Calculated properties

Compound  Method  Remark  Result
NaCl(001) with a Pd(111) overlayer  r2SCAN+rVV10  this method failed a lab check: a work of adhesion's change between two substrates  work of separation 0.58 J m-2; W_ad (capped at 2γ_metal) 0.58 J m-2; equilibrium contact angle 134 deg
Cmmm Ta5B6(010)/Pm-3m Pd3Sn(100) interface  r2SCAN+rVV10  -  shortest distance across the interface 1.97 Å
Fm-3m Cu(100) deposited on P-4m2 AlInP2(001) [zincblende (100)]  r2SCAN+rVV10 with HSE06 band edges  this method failed a lab check: a barrier's change between two metals on one substrate  electron injection barrier 0.92 eV; hole injection barrier 1.26 eV
Cmcm ZrSi2(010) on F-43m CdS(100)  r2SCAN+rVV10  this method failed a lab check: work of separation  work of separation 1.79 J m-2
R-3m PdCoO2(0001)/P21/m ZrS3(001) interface  r2SCAN+rVV10  -  shortest distance across the interface 2.25 Å; interface dipole -0.62 eV
GaN channel with a B0.8Ti0.2O1.16N0.29 dielectric  r2SCAN with hybrid band edges  a learned potential made the glass  VBM of the semiconductor relative to the insulator 0.512 eV
I41/amd HfSiO4(101)/Fm-3m Rh(100) interface  r2SCAN+rVV10  an idealized interface; this method failed its lab check  clamped-ion inverse interface capacitance -0.1 m²/F; frozen-ion interfacial contribution to the equivalent oxide thickness 0.0 Å
single-layer MoS2 channel with a Si3N4 dielectric  r2SCAN with hybrid band edges  a learned potential made the glass; this method failed its lab check  CBM of the insulator relative to the semiconductor 1.684 eV; VBM of the semiconductor relative to the insulator 0.883 eV
Zr3Nb on amorphous ZrO2  DFT (r2SCAN)  a learned potential made the glass; this method failed a lab check: effective work function on HfO₂  WF_eff 3.798 eV
F-43m BeSe(110) on an I-42d CuAlS2(110) substrate, coincidence cell 2  r2SCAN+rVV10 with dielectric-dependent hybrid r2SCAN band edges  this method missed its lab check  VBM of the film relative to the substrate -0.42 eV; CBM of the film relative to the substrate 0.05 eV
HfO2 with a largely disordered Sc metal gate, with 7 O/nm² at the interface  DFT (r2SCAN)  a learned potential made the glass; this method failed its lab check  WF_eff 3.326 eV
P42/mnm MgF2(100)/P42/mnm IrO2(100) interface  r2SCAN+rVV10  this method missed its lab check  film's out-of-plane static permittivity 5.34
Fddd TiSi2(010)/R-3m Sb2Te3(0001) interface  r2SCAN+rVV10  -  shortest distance across the interface 2.79 Å; interface dipole -0.09 eV
Fm-3m CeO2(111) on P-3m1 SnS2(0001)  r2SCAN+rVV10  -  work of separation 0.43 J m-2; shortest distance across the interface 3.28 Å; interface dipole 0.33 eV
R3m GeTe(11-20) on Cc Cu2SiS3(010)  r2SCAN+rVV10  -  work of separation 0.32 J m-2; shortest distance across the interface 2.50 Å; interface dipole -0.84 eV
I-42d AgAlTe2(110) on an I-42d AgInSe2(110) substrate  r2SCAN+rVV10  not checked against measurements  VBM of the film relative to the substrate 0.31 eV; CBM of the film relative to the substrate 1.55 eV
P-62m Yb3Si5(10-10) on P63/mmc RhTe(10-11)  r2SCAN+rVV10  -  work of separation 2.35 J m-2; shortest distance across the interface 2.28 Å; interfacial contact potential -1.27 eV
Fm-3m TaC(100) deposited on Pmc21 AlGaN2(010) [wurtzite (10-10)]  r2SCAN+rVV10 with HSE06 band edges  this method failed a lab check: a barrier's change between two metals on one substrate  electron injection barrier 2.00 eV; hole injection barrier 2.39 eV
Pt2Ga3 on AlGaN2(0001)  r2SCAN with HSE06 band edges  this method failed its lab check  electron injection barrier 1.77 eV; hole injection barrier 2.42 eV
bilayer with WSSe on top of PtSTe  r2SCAN+rVV10  -  binding energy per unit area 15.99 meV Å⁻²; interlayer spacing 3.742 Å; interface dipole -0.003 eV
BeO(10−10) with a Rh(001) overlayer  r2SCAN+rVV10  this method failed a lab check: a work of adhesion's change between two substrates  work of separation 1.05 J m-2; W_ad (capped at 2γ_metal) 1.05 J m-2; equilibrium contact angle 131 deg
ScAg4 contact on 3C-SiC(001)  DFT (r2SCAN)  -  γ_int 1.61 J m-2
R-3m GeSb2Te4(0001) on P63/mmc CuAlO2(10-10)  r2SCAN+rVV10 with HSE06 band edges  -  VBM of the film relative to the substrate 1.46 eV
I4/mmm OsAl2(110)/Pnma Sb2Se3(100) interface  r2SCAN+rVV10  -  work of separation 1.30 J m-2; shortest distance across the interface 2.46 Å; interface dipole -0.29 eV
3C-SiC channel with a Ti0.9Sn0.1O2 dielectric  dielectric-dependent PBE0  a learned potential made the glass; this method failed its lab check  theoretical band-gap energy of the gate insulator 4.691 eV
RhTe2 on InP(001)  DFT (r2SCAN)  -  γ_int 0.65 J m-2
P42/mnm TaO2(100) on P42/mnm MoO2(101)  r2SCAN+rVV10  -  work of separation 3.44 J m-2; shortest distance across the interface 1.97 Å
LaInO3(001) with a Pd(111) overlayer  r2SCAN+rVV10 with HSE06 band edges  -  electron injection barrier 1.98 eV
TiRe contact on SiGe(001)  r2SCAN with HSE06 band edges  this method failed its lab check  electron injection barrier 0.52 eV; hole injection barrier 0.52 eV
V3Si on InP(001)  r2SCAN with HSE06 band edges  this method failed a lab check: a barrier's change between two contacts on one III–V crystal; this method failed a lab check: a barrier's change between two nitrides or other such compounds on Si or Ge  electron injection barrier 0.52 eV; hole injection barrier 0.82 eV
Na0.5Ag0.5NbO3/PbHf0.25Ge0.75O3 heterostructure, (001) orientation, at the in-plane lattice constant of CaSnO3  a dielectric-dependent hybrid + spin-orbit coupling  -  VBM of the first layer relative to the second layer -0.165 eV; theoretical band gap of the first layer 2.587 eV; theoretical band gap of the second layer 2.988 eV
monolayer PbI2 on Ru(0001)  r2SCAN+rVV10  -  unrelaxed work of adhesion 0.598 J m-2; interfacial spacing 2.866 Å; work function Φ of the contact 5.220 eV; sheet-induced vacuum level shift -1.048 eV